Calculated properties

- TiPdSi2 [Pmc2_1], (010) slab, d_slab = 4.8 Å: DFT (PBEsol) valence band maximum below the vacuum level 4.8 eV
- hexagonal cadmium telluride, (11-20) slab, d_slab = 11.5 Å: r2SCAN meta-GGA valence band maximum below the vacuum level 5.6 eV [observed: CdTe (F-43m): ionisation energy 5.9 eV (sum of gap and electron affinity)]
- ScGaAl2N4 [Cm], (010) slab, d_slab = 6.5 Å: DFT (PBE) valence band maximum below the vacuum level 5.1 eV
- GaAlNP [P3m1], (11-20) slab, d_slab = 7.0 Å: DFT (PBEsol) valence band maximum below the vacuum level 5.3 eV
- Ga2AlP3 [P3m1], (11-20) slab, d_slab = 3.8 Å: PBE+D3 valence band maximum below the vacuum level 5.7 eV
- boron nitride (BN), 2D slab: DFT (PBEsol) valence band maximum below the vacuum level 5.9 eV
- copper tungsten sulfide (Cu2WS4), As_S in a sheet, As doping level: 12.5%: DFT (PBEsol) (remark: doubtful) valence band maximum below the vacuum level 5.5 eV
- 2H-WTe2 [P63/mmc], sheet, 4 layers: DFT-LDA valence band maximum below the vacuum level 4.9 eV
- KNaSe [Pnma], (001) slab, d_slab = 8.8 Å: WC valence band maximum below the vacuum level 3.3 eV
- BAlP2 [R3m], (11-20) slab, d_slab = 5.3 Å: DFT (PBEsol) valence band maximum below the vacuum level 4.6 eV
- hafnium oxysulfide (HfOS) [P2_13], (001) slab, d_slab = 5.7 Å: DFT (PBEsol) valence band maximum below the vacuum level 5.8 eV
- rubidium hexafluoronickelate(IV) (Rb2NiF6) [Fm-3m], (110) slab, d_slab = 5.9 Å: DFT (PBEsol) valence band maximum below the vacuum level 7.7 eV
- aluminum antimonide (AlSb), (110) slab, d_slab = 6.6 Å: r2SCAN meta-GGA valence band maximum below the vacuum level 5.2 eV [observed: ionisation energy 5.22 eV (single crystal, (110) face, 2e+17 carriers per cm³, 300 K, p-type, photoemission threshold)]
- 3R-molybdenum diselenide, 2D slab, 3L: r²SCAN+rVV10 (remark: doubtful) valence band maximum below the vacuum level 5.1 eV
- barium orthostannate (Ba2SnO4) [I4/mmm], (001) slab, d_slab = 6.7 Å: DFT (PBEsol) valence band maximum below the vacuum level 3.6 eV
- Zn5Se2Te3 [R3m], (11-20) slab, d_slab = 8.5 Å: DFT (PBE) valence band maximum below the vacuum level 5.4 eV
- GeSc2Se2Te2 [Imm2], (100) slab, d_slab = 14.0 Å: DFT (PBE) valence band maximum below the vacuum level 4.5 eV
- InGaSSe [R3m], 2D slab, layer number N = 1: r²SCAN+D3(BJ) (remark: doubtful) valence band maximum below the vacuum level 6.1 eV
- InAl2P2As [Imm2], (100) slab, d_slab = 8.0 Å: DFT (PBE) valence band maximum below the vacuum level 5.5 eV
- Sc2TiSiO7 [Cm], (010) slab, d_slab = 4.3 Å: DFT (PBE) valence band maximum below the vacuum level 5.3 eV
- WSSe, Se_S[0] in a sheet, 36-atom host supercell: DFT (PBE) (remark: doubtful) valence band maximum below the vacuum level 5.7 eV
- InAl2Sb3 [I-4m2], (100) slab, d_slab = 8.9 Å: r²SCAN+D4 valence band maximum below the vacuum level 5.0 eV
- indium(I) iodide (InI) [Cmcm], (010) slab, d_slab = 6.2 Å: r²SCAN+rVV10+SOC valence band maximum below the vacuum level 5.0 eV
- GeSb2SeTe3, 2D slab: DFT (PBEsol) (remark: doubtful) valence band maximum below the vacuum level 4.4 eV